Simulation summary

| Formula | Symmetry | System | Theory | Remark | Highest optical phonon frequency at Γ [cm⁻¹] |
|---|---|---|---|---|---|
| hcp Rh | P63/mmc | at 3 GPa | MEAM (force field) | without LO-TO splitting | 326 |